Calculated properties

(100) ZrCo2Si2 surface in No. 139, 5.6-Å-thick slab by WC → work function 4.29 eV
Ga2NP in No. 156, neutral V_N defect (site 1 of 3), 36-atom cell, μi = μi(pure element) by revPBE+D3(BJ) (remark: doubtful: it includes the strain energy of another functional's geometry) → energy of formation 3.22 eV
Mg2CdSnO4 in Pm, Ag substituting for Mg (site 1 of 2), 1 in 8 by rev-vdW-DF2 → lattice parameter along the a axis 3.566 Å, cell length b 3.991 Å, c lattice constant 7.436 Å, avg. dopant–NN distance (5 neighbors) 2.509 Å, relative change in volume per atom 1.734 %
MnP-type NiSi in Pnma, (001) surface, 5.5 Å film by PBE (remark: doubtful: it includes the strain energy of another functional's geometry) → surface energy 1.92 J m⁻²
Nb4C3N2 in No. 12 by r2SCAN (remark: doubtful: it includes the strain energy of another functional's geometry) → excess enthalpy over a mechanical mixture of I4/m Nb4N5 and I4/m Nb4C5 -44.25 meV/atom
ZrNbN2 in P-6m2, (11-20) surface, 9.2 Å film by r2SCAN → density of states N(E) averaged over approximately EF ± 0.2 eV 0.497 states/eV per atom
Cd3Se2Te in No. 156, neutral V_Cd defect (site 4 of 6), 36-atom host supercell by PBEsol → average outward movement of the atoms coordinating the defect site -0.190 Å, greatest distance moved by any host atom 0.408 Å
α-TiNBr in No. 59, 2D sheet, thickness of 2 layers by LDA → ionization potential 6.36 eV
(001) SeS surface in No. 123, 8.2-Å-thick slab by PW91 (remark: doubtful: it includes the strain energy of another functional's geometry) → surface energy 0.04 J m⁻²
InAlO3 in No. 161 by RPBE → me* 0.29 m0
Sc2YN3 in No. 139 by AM05 → formation energy per atom -2.07 eV atom⁻¹
(11-20) AlIn2Sb2As surface in No. 156, 4.4-Å-thick slab by PBEsol → theoretical bandgap 1.31 eV
NbTa2B2 in No. 127 by PET-OMat-S (machine-learned potential) → V/N 12.8 Å^3/atom
WTi7C4 in No. 160 by optB88-vdW → density of states N(E) averaged over approximately EF ± 0.4 eV 0.645 states/eV per atom
(10-10) hexagonal CdS surface, 14.3-Å-thick slab by r2SCAN → surface energy 0.42 J m⁻²
ordered Sn0.5Ge0.5O2 in No. 119, neutral V_O defect (next to 1 Ge and 2 Sn), 30-atom host supercell by PBE0@PBE → theoretical widest gap in the density of states around EF 2.834 eV, theoretical energy gap between occupied and unoccupied states 2.834 eV
PtHfSe3Te, P_Te defect (next to 1 Hf and 2 Pt) in a sheet, 16.7% P-doped by r2SCAN → density of states N(E) averaged over approximately EF ± 0.4 eV 0.127 states/eV per atom
WTa3C2 in No. 156, neutral V_C defect (next to 6 Ta), 24-atom host supercell by PBE → density of states N(E) averaged over approximately EF ± 0.4 eV 0.460 states/eV per atom
zinc-blende AlAs in F-43m, (110) surface, 6.0 Å film by r2SCAN → electron affinity (EA) 4.96 eV [experiment: AlAs (F-43m): electron affinity 3.5 eV (approximate value)]
WAu2S4 in No. 111 by PBE+D3(BJ) → min. optical phonon freq. at Γ (imag. as negative) 36.12 cm-1
K2SbNbO6 in No. 25 by r2SCAN (remark: doubtful) → theoretical widest gap in the density of states around EF 1.362 eV, theoretical energy gap between occupied and unoccupied states 1.362 eV
(111) Ge surface, 9.8 Å layer with hydrogen surface passivation by WC → theoretical bandgap 0.44 eV
(100) Pd2SrAs2 surface in No. 139, 4.4-Å-thick slab by r2SCAN (remark: doubtful) → density of states N(E) averaged over approximately EF ± 0.2 eV 0.399 states/eV per atom
Fe6AlInC2 in Fm-3m by PBEsol (remark: doubtful) → density of states N(E) averaged over approximately EF ± 0.4 eV 0.976 states/eV per atom, Hill-averaged shear modulus GH 108.8 GPa, E_VRH 284.0 GPa, maximum site-projected spin moment 1.018 μB, VRH Poisson's ratio 0.306, longitudinal sound velocity vl (polycrystalline) 7.050 km/s